ZnHf4C2N (R-3m)
functional: r2SCAN meta-GGA
interband contribution to ε2 at 3 eV: 14
interband contribution to ε2 at 5 eV: 8.0

Ni2La2Ge2C (C2/m)
functional: r2SCAN meta-GGA
interband contribution to ε2 at 0.5 eV: 48
interband contribution to ε2 at 0.75 eV: 36
interband contribution to ε2 at 1 eV: 29
interband contribution to ε2 at 1.25 eV: 20
interband contribution to ε2 at 1.5 eV: 18
interband contribution to ε2 at 2 eV: 16

GaIr2Y6 (Immm)
functional: r2SCAN meta-GGA
interband contribution to ε2 at 0.5 eV: 56
interband contribution to ε2 at 0.75 eV: 41
interband contribution to ε2 at 1 eV: 35
interband contribution to ε2 at 1.25 eV: 31
interband contribution to ε2 at 1.5 eV: 25
interband contribution to ε2 at 2 eV: 19

AlCr4V (F-43m)
functional: r2SCAN meta-GGA
interband contribution to ε2 at 0.5 eV: 25
interband contribution to ε2 at 0.75 eV: 48
interband contribution to ε2 at 1 eV: 53
interband contribution to ε2 at 1.25 eV: 57
interband contribution to ε2 at 1.5 eV: 65
interband contribution to ε2 at 2 eV: 41

Zr5Si3 (I4/mcm)
functional: r2SCAN meta-GGA
interband contribution to ε2 at 3 eV: 14
interband contribution to ε2 at 5 eV: 11

GaCoFeGe (F-43m)
functional: r2SCAN meta-GGA
interband contribution to ε2 at 0.5 eV: 26
interband contribution to ε2 at 0.75 eV: 29
interband contribution to ε2 at 1 eV: 30
interband contribution to ε2 at 1.25 eV: 30
interband contribution to ε2 at 1.5 eV: 33
interband contribution to ε2 at 2 eV: 20

Mg4BaSi2 (Cmmm)
functional: r2SCAN meta-GGA
interband contribution to ε2 at 3 eV: 14
interband contribution to ε2 at 5 eV: 3.7

V4Nb2Si3C3 (C2/c)
functional: r2SCAN meta-GGA
interband contribution to ε2 at 0.5 eV: 84
interband contribution to ε2 at 0.75 eV: 51
interband contribution to ε2 at 1 eV: 33
interband contribution to ε2 at 1.25 eV: 33
interband contribution to ε2 at 1.5 eV: 25
interband contribution to ε2 at 2 eV: 18

MgIrIn4 (Pmma)
functional: r2SCAN meta-GGA
interband contribution to ε2 at 0.5 eV: 43
interband contribution to ε2 at 0.75 eV: 21
interband contribution to ε2 at 1 eV: 31
interband contribution to ε2 at 1.25 eV: 35
interband contribution to ε2 at 1.5 eV: 38
interband contribution to ε2 at 2 eV: 32

Pr9Sb5O5 (P4/n)
functional: r2SCAN+rVV10
interband contribution to ε2 at 3 eV: 8.4
interband contribution to ε2 at 5 eV: 8.0

Bi3Ca7O2 (Cmmm)
functional: r2SCAN+rVV10
interband contribution to ε2 at 3 eV: 9.8
interband contribution to ε2 at 5 eV: 7.7

Hf4GeC2 (Cmcm)
functional: r2SCAN meta-GGA
interband contribution to ε2 at 3 eV: 13
interband contribution to ε2 at 5 eV: 9.8

CuZrSi2 (I4/mmm)
functional: r2SCAN meta-GGA
interband contribution to ε2 at 0.5 eV: 40
interband contribution to ε2 at 0.75 eV: 24
interband contribution to ε2 at 1 eV: 25
interband contribution to ε2 at 1.25 eV: 27
interband contribution to ε2 at 1.5 eV: 31
interband contribution to ε2 at 2 eV: 23

La2SrSi2 (P4/mbm)
functional: r2SCAN meta-GGA
interband contribution to ε2 at 3 eV: 10
interband contribution to ε2 at 5 eV: 6.9

Rh3Se8 (R-3)
functional: r2SCAN meta-GGA
interband contribution to ε2 at 3 eV: 17
interband contribution to ε2 at 5 eV: 8.0

Ca3Mg3InGa2 (P-62m)
functional: r2SCAN meta-GGA
interband contribution to ε2 at 3 eV: 9.1
interband contribution to ε2 at 5 eV: 2.9